crystal, space group, case, method, remark, result
Mn3Fe4, R3, "Pt substituting for Fe (site 2 of 2), 1 in 20", PBEsol, doubtful: two programs disagree under PBEsol, N(E) within ~0.4 eV of E_F 1.307 states/eV per atom; spin polarization near the Fermi level 17.87 %; net spin magnetic moment per cell 43.42 μB
tetragonal Al9Hf2Sc, "P4/mmm, No. 123", -, MVS, -, N(E) within ~0.4 eV of E_F 0.336 states/eV per atom